Computed values

r²SCAN+rVV10 run on threefold-coordinated Si atom bonded to two N and one O, close to the Si2N2O/Si(001) interface, 3.4 Å into the amorphous Si2N2O from interface 2, total charge 0, reaction: Si• + NH3 → Si-NH2 + H (remark: one path at one site in one model; the bonds that change differ from those named; the released atom ends up bonded, not free; not checked against measurements) finished: reverse barrier = 1.26 eV
ωB97M-V//r²SCAN+rVV10 run on In2O3(111) (bixbyite, Ia-3, fluorinated surface, 10.1 F/nm²), etch step *InF4 + *O + HF(g) + HF(g) → *InF4-F + *O-H + HF(g) (HF splitting its H-F bond over InF4 and O, with a second HF as the proton's relay), 1.78 nm² cell (remark: not checked against measurements; a barrierless path may exist; a higher saddle may lie on the way; the saddle covers only a later part of the step; the saddle covers only part of the step; the saddle may be that of another motion; the surface has many forms, and lower ones may exist) finished: ETS − E_products(ads) = 0.26 eV
ωB97M-V//r²SCAN+rVV10 with a CCSD(T) cluster correction run on α-quartz SiO2(0001) with 9.7 Q2 silanols (OH groups) per nm², etch step (*O)2Si(OH)2 + HI(g) → (*O)2SiI(OH) + H2O(g) (HI replacing OH), 1.44 nm² cell (remark: r2SCAN+rVV10 missed its lab check on barriers; a higher saddle may lie on the way; the saddle covers only a later part of the step; the saddle covers only part of the step) finished: ETS − E_products(ads) = 0.74 eV
r²SCAN+rVV10 run on Ta(110) with 4.9 Cl per nm² on its terrace, etch step *TaCl3 + *Cl → TaCl4(g) (the Ta is an adatom, and takes Cl from the terrace), 1.23 nm² cell (remark: not checked against measurements; a higher saddle may lie on the way; the product is barely a minimum) finished: ETS − E_products(ads) = 0.01 eV
HSE06-D3(BJ)//r²SCAN+rVV10 run on clean anatase TiO2 (101) slab, etch step *TiCl + HCl(g) → *TiCl-Cl + H (on 1 O) (HCl splitting its H-Cl bond; once the site has reacted with 1 HCl), 1.16 nm² cell (remark: not checked against measurements; a higher saddle may lie on the way; other bonds change too; the product isn't quite the equation's; the saddle covers only a later part of the step; the saddle covers only part of the step) finished: reverse barrier = 0.55 eV
HSE06-D3(BJ)//r²SCAN+rVV10 with a ωB97M-V cluster correction run on Si(110) with a single hydrogen atom chemisorbed on each first-layer silicon atom, etch step (*Si)SiF3 + HF(g) + HF(g) → *SiH + HF(g) + SiF4(g) (HF breaking the last Si-Si back bond, with a second HF as the proton's relay; once the site has reacted with 2 HF), 1.25 nm² cell (remark: r2SCAN+rVV10 missed its lab check on barriers; may include the relief of strain in an etched pit) finished: backward barrier from a reaction intermediate = 4.56 eV
HSE06 run on regular silicon–oxygen bond near the interface of amorphous SiO2 deposited on amorphous InGaZnO4 (model 2), 2.1 Å into the amorphous SiO2 from interface 1, total charge 0, reaction: Si-O + a free H atom → Si• + H-O (remark: one path at one site in one model; an end point may not be fully relaxed; a higher saddle may be missing; more than one step, with one saddle converged; the path dips below its end; not checked against measurements) finished: reverse barrier = 0.52 eV
r²SCAN+rVV10 run on Ge(100)-(2×1), with one H on each dimer atom, etch step (*Ge)2(*GeH)GeF + HF(g) + NH3(g) → (*Ge)(*GeH)GeF2 + *GeH + NH3(g) (HF breaking the Ge-Ge back bond, with NH3 as the proton's relay), 1.28 nm² cell (remark: this method missed its lab check on barriers; a higher saddle may lie on the way; the saddle covers only a later part of the step; the saddle covers only part of the step) finished: transition-state energy relative to the adsorbed products = 0.57 eV
r²SCAN+rVV10 run on a-InGaZnO4 with 6.9 OH/nm², etch step *In + *OH + HF(g) + HF(g) → *In-F + HF(g) + H2O(g) (HF turning OH into H2O, with a second HF as the proton's relay, with its F going to In), 1.16 nm² cell (remark: not checked against measurements; a higher saddle may lie on the way; one patch of a glass that a learned potential made; the saddle covers only a later part of the step; the saddle covers only part of the step; the surface is metastable, as it has a lower form) finished: ETS − E_products(ads) = 0.09 eV
HISS run on Si dangling bond with two Ge back bonds and one O back bond near the interface between a HfO2/SiO2 stack and Si0.75Ge0.25(001) strained to the Si lattice constant, 0.4 Å into the Si0.75Ge0.25 from interface 4, the lower (001) face of Si0.75Ge0.25 against SiO2, total charge 0, reaction: Si-H → bare Si + H on a nearby anion (remark: one path at one site in one model; the products have a lower arrangement; the same calculation in HSE06 missed its lab check) finished: reverse barrier = 0.10 eV, energy of the final state relative to the initial state = 2.80 eV
r²SCAN+rVV10 run on otherwise adsorbate-free AlN(10-10) surface, reaction In(CH3)3(g) + NH2* → NH(In(CH3)2)* + CH4(g) (exchange with a surface group; the two bonds swap partners) at a surface Al atom, a neighbouring N bears H, 1.23 nm² cell (remark: not checked against measurements; other bonds change too; the reference surface relaxed to a lower form; the surface rearranged as it relaxed) finished: barrier for the back reaction of the adsorbed products = 1.27 eV
HISS run on O vacancy near the amorphous Al2O3/amorphous InGaZn4O7 interface, 2.6 Å into the amorphous InGaZn4O7 from interface 2, total charge +2, reaction: H in the O vacancy + H on a nearby anion → the vacancy + H2 (remark: one path at one site in one model; not checked against measurements) finished: reverse barrier = 0.48 eV
HISS run on V_O near the a-Al2O3/bixbyite-In2O3(001) interface, 5.2 Å into the amorphous Al2O3 from interface 1, total charge +1, reaction: H in the O vacancy → the vacancy + H on a nearby anion (remark: one path at one site in one model; may include a change elsewhere in the stack; the products have a lower arrangement; not checked against measurements) finished: reverse barrier = 0.19 eV, energy of the final state relative to the initial state = 2.41 eV
rev-vdW-DF2//r²SCAN+rVV10 run on Re(0001) whose terrace holds 3.8 F atoms per nm², etch step *ReF5 + *F → ReF6(g) (the Re is an adatom, and takes F from the terrace), 1.05 nm² cell (remark: not checked against measurements; a higher saddle may lie on the way; the product is barely a minimum) finished: ETS − E_products(ads) = 0.02 eV
RPBE run on As dangling bond with one As, one Ga and one In back-bond near the Al2O3/As-terminated In0.5Ga0.5As(001) interface, 1.3 Å into the In0.5Ga0.5As from interface 1, the upper As-terminated (001) face of In0.5Ga0.5As against Al2O3, total charge 0, reaction: As-H + HF → As-F + H2 (remark: one path at one site in one model; an end point may not be fully relaxed; more than one step, with one saddle converged; not checked against measurements) finished: reverse barrier = 1.02 eV
HISS run on O vacancy near the amorphous HfO2/amorphous In2O3 interface, 2.0 Å into the amorphous HfO2 from interface 1, total charge +2, reaction: H in the O vacancy + H on a nearby anion → the vacancy + H2 (remark: one path at one site in one model; the H2 is bound to the site; the end is hardly a minimum; not checked against measurements) finished: reverse barrier = 0.03 eV, energy of the final state relative to the initial state = 1.11 eV
RPBE//r²SCAN+rVV10 run on GaN(10-10), with one NH2 on each top Ga and one H on each top N, etch step *Ga + *NH2 + HF(g) → *Ga-F + NH3(g) (HF turning NH2 into NH3), 0.99 nm² cell (remark: not checked against measurements; a barrierless path may exist; a higher saddle may lie on the way; the saddle covers only a later part of the step; the saddle covers only part of the step) finished: transition-state energy relative to the adsorbed products = 0.99 eV
RPBE run on dangling bond on an N atom bonded to two Si, near Si3N4/polar-Al0.25Ga0.75N interfaces, 5.5 Å into the amorphous Si3N4 from interface 1, the metal face, (0001), of Al0.25Ga0.75N against Si3N4, total charge 0, reaction: N• + H2 → N-H + H (remark: one path at one site in one model; the released atom ends up bonded, not free; not checked against measurements) finished: reverse barrier = 1.03 eV
RPBE run on near-interface N dangling bond back-bonded to three Ga for SiO2 on polar GaN faces, 1.0 Å into the GaN from interface 2, the N face, (000-1), of GaN against SiO2, total charge 0, reaction: N• + H2 → N-H + H (remark: one path at one site in one model; the products have a lower arrangement; not checked against measurements) finished: reverse barrier = 0.74 eV
r²SCAN+rVV10 run on Si dangling bond back-bonded to three Si atoms near the Al2O3/Si(001) interface, 0.9 Å into the Si from interface 1, the upper (001) face of Si against Al2O3, total charge 0, reaction: Si• + H2O → Si-OH + H (remark: one path at one site in one model; the bonds that change differ from those named; the released atom ends up bonded, not free; not checked against measurements) finished: reverse barrier = 1.96 eV
HSE06 run on O vacancy near the amorphous HfO2/amorphous InGaZn4O7 interface, 2.7 Å into the amorphous InGaZn4O7 from interface 1, total charge 0, reaction: the O vacancy + H2 → 2 H on its cations (remark: one path at one site in one model; may include a change elsewhere in the stack; not checked against measurements) finished: reverse barrier = 1.38 eV
HSE06 run on O vacancy near the amorphous ZrO2/amorphous Al2O3 interface, 0.1 Å into the amorphous Al2O3 from interface 1, total charge 0, reaction: the O vacancy + H2 → 2 H on its cations (remark: one path at one site in one model; the H2 is bound to the site; a doubtful saddle; no saddle lies above both ends; not checked against measurements) finished: reverse barrier = 1.33 eV
HSE06-D3(BJ)//r²SCAN+rVV10 with a ωB97M-V cluster correction run on β-Si3N4(0001) with 6.0 NH2 and 6.0 NH per nm², etch step (*N)2(*NH)SiCl + H2O(g) → (*N)2SiCl(OH)···*NH2 (H2O adding across the Si-N back bond (to *NH)), 1.50 nm² cell (remark: r2SCAN+rVV10 missed its lab check on barriers; other bonds change too; the product isn't quite the equation's) finished: reverse barrier = 2.55 eV
RPBE run on trivalent silicon defect bonded to three Si atoms near the interface of HfO2/SiO2 on Si(001), 0.6 Å into the Si from interface 4, the lower (001) face of Si against SiO2, total charge 0, reaction: Si-H → bare Si + H on a nearby anion (remark: one path at one site in one model; the products have a lower arrangement; the same calculation in HSE06 missed its lab check) finished: reverse barrier = 0.17 eV, energy of the final state relative to the initial state = 1.89 eV